Simulation summary

Ge hopping along O-Si⁴⁺-O at a rough Si(001)/SiO2 interface (around 8: Si-O-Si 128° and 133°) was studied in r²SCAN (VASP, on a learned potential's structure, mesh: 2), where its ΔEf referenced to the same atom in the Si crystal equals 2.70 eV.
oxygen on V(110), after 1000 L of O2 at 250 K was studied in kinetic Monte Carlo on PET-MAD (a learned potential), where its oxygen surface coverage equals 0.93 ML.
Si migration along the Si¹⁺–O–Si⁴⁺ path at the Si(110)/SiO₂ interface under +1.7% strain (model A, across 28, ∠Si–O–Si = 150°) was studied in HSE, where its ΔEf referenced to the same atom in the Si crystal equals 2.02 eV, its energy change ΔE of the diffusion jump equals 1.12 eV and its activation energy for migration equals 2.72 eV.
Within HSE06 (our DFT code, unrelaxed, k points: 2), the aluminum dopant replacing germanium at site 4 of atomic plane 4 (coordinated by 2 Ge and 2 Si) at the interface between Si₀.₅Ge₀.₅ and amorphous Ti₀.₆₂(Si,Ge)0.38, sample 2 is found to have an energy of segregation from the bulk of -0.39 eV and a change in electron Schottky barrier height of 0.720 eV.